Formula & Symmetry & Functional & Remark & Energy of mixing ΔE_mix (reference states: Ba3GeO5 and Ba3SiO5, both in space group I4/mcm) [meV/atom] \\
\hline
Ba6 Ge1 O10 Si1 & I-42m & DFT-PBE & doubtful: it includes the strain energy of another functional's geometry & 2.716 \\